DFT results

When Se at the O position (Se(O)) in rutile (titanium dioxide) is calculated with DD-RSH-CAM (remark: an unsure finite-size correction), the (6+/4+) defect level above the top of the valence band is 2.61 eV and the (6+/4+) defect level below the bottom of the conduction band is 1.46 eV. When the N-transfer step from adsorbed HCN to the W(110) surface, HCN* → CH* + N* is calculated with harmonic transition-state theory on RPBE//rev-vdW-DF2, the log10 kf(200 °C) in s⁻¹ is 3.2, the log10 kf(300 °C) in s⁻¹ is 5.0, the log10 kf(400 °C) in s⁻¹ is 6.2, the 300 °C reverse rate constant per site at unit coverages, log10(k/s⁻¹) is -3.0 and the log10 of the reactive sticking coefficient at 300 °C is 0.0. We ran transition-state theory on optB88-vdW//r2SCAN+rVV10 on the reaction [C4H7O]* + Ru(tmm)(CO)3 → [C4H7O]Ru(tmm)(CO)2* + CO (Ru(tmm)(CO)3 = tricarbonyl(trimethylenemethane)ruthenium) at a full inhibitor layer of butanal (bound by butanal → C4H7O* + ½ H2; 5.6 per nm²) on bare TiN(100) (1.78 nm² cell, gas at 10 Pa) (remark: not checked against measurements; an unconfirmed saddle; its electronic state is in doubt; with estimated vibrations) and found that its kB T² d ln k/dT for the reaction from the adsorbed state at 250 °C is 2.82 eV and its log10 of the rate constant from the adsorbed state in s⁻¹ at 250 °C is -15.9. We ran PBE0-D3(BJ)//ωB97X-D3(BJ) on the gas-phase reaction Hf(CH3)2Cp2 + SiH(OSiH3)3 → HfH(CH3)Cp2 + Si(CH3)(OSiH3)3 (second reactant: a molecular model of a hydride; surface modeled: silica) (remark: not checked against measurements) and found that its ΔH_rxn at 298 K is -32.1 kJ/mol. We ran r2SCAN+rVV10 on a 2-atom Ag cluster on bare Si(100), with buckled dimers (p(2×2)) (lowest form found, unreacted with the surface) (remark: this method missed its lab check; may include a change of the surface itself) and found that its energy released per atom when isolated adatoms aggregate into the cluster (positive if exothermic) is 0.09 eV, its reaction energy for cluster(N) → cluster(N−1) + isolated adatom, all adsorbed is 0.19 eV, its formation energy per atom with respect to bulk metal is 0.29 eV and its binding energy per atom relative to free atoms (positive = bound) is 2.88 eV. We ran ωB97M-V//r2SCAN+rVV10 on the reaction Zn* + N2H4(g) → Zn(N2H4)* at a top Zn atom (originally bonded to 4 Cl) on (100)-oriented δ-ZnCl2 surface (1.82 nm² cell) (remark: not checked against measurements) and found that its reaction energy of the ligand's uptake is -0.87 eV. We ran DFT-r2SCAN on interstitially incorporated In in H-containing amorphous SiOCN (11% H) (charge +2, mean over cells' lowest sites) (remark: this method missed its lab check; the glass is a bond-switching model; charge or spin leaves the guest in some cells) and found that its shortest interatomic distance from In is 2.40 Å. When NH2 on amorphous Al2O3 with 7.2 OH/nm² (coverage 0.90 per nm², intact) is calculated with r2SCAN+rVV10 (remark: one small patch, and a learned potential made the glass; the surface is metastable, as it has a lower form), the deformation energy of the substrate is 0.35 eV, the deformation energy of the adsorbate is 0.04 eV, the interaction term of the adsorption energy, with adsorbate and surface in their deformed geometries is -1.46 eV, the E_ads,nl (nonlocal dispersion part of the adsorption energy) is -0.11 eV, the ΔZPE of adsorption is 0.13 eV and the highest adsorbate harmonic frequency is 3550 1/cm. When electron-impact ion-pair formation from gas-phase GaCl3(AsH3) giving GaCl2(AsH3)⁺ and Cl⁻ is calculated with CCSD(T)//ωB97X-D3(BJ) (remark: not checked against measurements), the thermochemical onset at 0 K is 7.54 eV. We ran PBEsol ΔSCF on r2SCAN+rVV10 geometries on a C atom (in C2H5; bonded to 3 H and C, and to Ti of the surface) of reacted GaEt3 (split into C4H10Ga (on Si and Ti) and C2H5 (on Si and Ti)) on bare C54-TiSi2(001) (coverage 0.64 per nm²) (remark: not checked against measurements; the thin slab distorts; the surface is metastable, as it has a lower form; other products may be lower) and found that its shift in carbon 1s binding energy from that of C bonded to 3 H and C in triethylgallium (TEG) vapor, once the pre-adsorption surface work function is added is -1.23 eV. When F at a vacancy trap on the O sublattice of iridium oxide (P4_2/mnm) (F next to 3 Ir and 1 O, including the vacancy's formation, F taken from F2 gas, removed O referred to the pure element) is calculated with r2SCAN+rVV10 on rescaled r2SCAN geometries (remark: not checked against measurements), the heat of solution without zero-point correction is 0.10 eV and the ZPE-corrected solution energy (ZPE from r2SCAN) is 0.14 eV. We ran harmonic free energies on r2SCAN+rVV10//rev-vdW-DF2 on an overlayer of NO species on the NiSi(010) slab terminated by both Ni and Si atoms (bulk axes b < a < c) (1.16 nm² cell) (remark: not checked against measurements; rough, and ignores reactions) and found that its θeq at 300 °C and 10 Pa NO is 5.2 per nm² and its θeq at 400 °C and 10 Pa NO is 4.3 per nm². When aqueous [Ti(H2O)6]³⁺ (octahedral, doublet) is calculated with B3LYP-D4/C-PCM with no outer waters, the O–H distance for the bond involving the most positive hydrogen atom is 0.973 Å, the zero-point vibrational energy is 383.9 kJ/mol and the coordination number of Ti is 6. When the reaction OH* → H* + O* on Sc/Si-terminated ScSi(010) (axes c < a < b) is calculated with r2SCAN+rVV10//rev-vdW-DF2 (remark: the same calculation in rev-vdW-DF2 missed its lab check; the program warned about an electronic state), the barrier height from the adsorbed reactant to the transition state is 1.31 eV. When an O atom (neighbours Zn at 1.96 Å (which has 4 O), Zn at 1.98 Å (4 O), In at 2.06 Å (5 O), Zn at 2.34 Å (5 O)) in amorphous indium-zinc oxide (1:3 In:Zn) (defect-free, quenched sample 4, 1 eV broadening, energy scale calibrated to ZnO's measured peak) is calculated with LAK with a full core hole on r2SCAN geometries (remark: not checked against measurements; a learned potential made the glass), the absolute height of the 1st of 3 peaks in the oxygen K-edge absorption spectrum is 1.24 Mb, the σ_abs at O K-edge peak 2 of 3 is 0.52 Mb and the σ_abs at the 3rd of 3 O K-edge peaks is 0.43 Mb. We ran DFT-r2SCAN on Cl_O in amorphous In-Ga-Zn-O (In:Ga:Zn = 2:2:1) (at an O site originally bonded to Ga at 1.93 Å, In at 2.09 Å, Zn at 2.15 Å, In at 2.15 Å, Fermi level at the conduction band minimum, against ½Cl2 and ½O2) (remark: a learned potential made the glass; not checked against measurements; one site in one model; in a larger cell the conduction band may take its electrons; includes a lasting rearrangement of the glass) and found that its charged-state formation energy (q = -1) is 3.61 eV. When an In atom (with a share of the trapped electrons; neighbours O at 2.08, 2.22 and 2.28 Å; nearest metal Zn at 2.75 Å; 3.24 Å from the defect) at interstitial H (charge -1; as a hydroxyl; nearest metals Zn at 2.5 Å, Zn at 2.6 Å, Ga at 2.7 Å, Zn at 2.8 Å and Ga at 3.2 Å) in melt-quenched amorphous InGaZnO4 (quench rate 3 K/ps) is calculated with DFT-r2SCAN (remark: not checked against measurements; a learned potential made the glass; metals trap two of the electrons, and in HSE06 such forms are almost never as stable as charge +1; includes a lasting rearrangement of the glass; without the cell's charged background, about 0.2 eV higher per unit of positive charge; with the core hole its sign may differ), the ΔEB(In 1s, initial state) with respect to the pristine-film In average is 0.38 eV and the defect-induced initial-state shift in the In 1s binding energy of the same atom is 0.37 eV. When the aqueous cleavage of the Si-N bond of Si(OH)3-NH2 (a cluster model of silicon nitride) by HCl (3 further explicit waters, etchant at 1 mol/L, its parts already together, associative path) is calculated with r2SCAN-D4/SMD//B3LYP-D4 (remark: this method missed its lab check; ωB97M-V's Si-N barriers are far below those from measured etch rates), the largest free energy barrier at 25 °C measured from the reactants or any preceding minimum is 53.1 kJ/mol and the base-10 logarithm of the per-bond Eyring rate in s⁻¹ at 25 °C and a pre-associated etchant concentration of 1 mol L⁻¹ is 3.5. When the gas-phase abstraction Ir(acac)(cod) + OH → Ir(cyclo[CH2CH2CHCHCH2CHCHCH])(acac) + H2O (acac: acetylacetonate, cod: 1,5-cyclooctadiene) is calculated with transition-state theory with Eckart tunneling on r2SCAN-D4//ωB97X-D3(BJ) (remark: not checked against measurements; overstated, as the saddle lies below the reactants), the log10 of the high-pressure-limit rate constant (cm³ molecule⁻¹ s⁻¹) at 100 °C is -9.3, the log10 of the high-pressure-limit rate constant (cm³ molecule⁻¹ s⁻¹) at 200 °C is -9.3, the log10 of the high-pressure-limit rate constant (cm³ molecule⁻¹ s⁻¹) at 300 °C is -9.5 and the log10 of the high-pressure-limit rate constant (cm³ molecule⁻¹ s⁻¹) at 400 °C is -9.8. When antipolar o-Hf0.5Zr0.5O2 (Pbca) with Ce substituted at 6.25% of the cation sites (clamped to the polar phase's (001) plane at +1% biaxial strain, in its own lowest orientation, one quasi-random Hf15Zr15Ce2O64 cell) is calculated with HSE06 on r2SCAN+rVV10 geometries (remark: not checked against measurements), the calculated band-gap energy (counting any defect levels) is 4.09 eV. We ran rev-vdW-DF2//r2SCAN+rVV10 on the reaction O-H* + SiH2I2 → O-SiH2I* + HI on amorphous SiO2 surface with an OH density of 4.1 nm⁻² (1.45 nm² cell) (remark: r2SCAN+rVV10 missed its lab check on barriers; one patch of a glass that a learned potential made; the slab has a lower form) and found that its activation energy from the adsorbed state is 0.93 eV and its TS energy relative to separated reactants is 0.25 eV. We ran ωB97M-V//ωB97X-D3(BJ) on the gas-phase dissociative electron attachment e⁻ + SiMe(NH2)3 → SiMe(NH2)2⁻ + NH2 (remark: not checked against measurements) and found that its thermochemical onset at 0 K is 4.01 eV. We ran DFT-r2SCAN on Si at the Al position (Si(Al)) in B2 nickel monoaluminide (remark: not checked against measurements) and found that its defect relaxation volume is -2.1 Å3, its slope of the defect formation energy versus biaxial strain in the (001) plane (tensile positive) is 17 meV/% and its strain derivative of the defect formation energy under uniaxial tension along [100] is 5 meV/%. We ran LAK on r2SCAN geometries on an O atom (bonded to 4 In at 2.09 to 2.25 Å) in In-Ga-Zn oxide (amorphous, 10:1:1 metal atomic ratio) (defect-free, quenched sample 3) (remark: such values missed their lab check; a learned potential made the glass) and found that its ¹⁷O QCC (C_Q) is -2.68 MHz.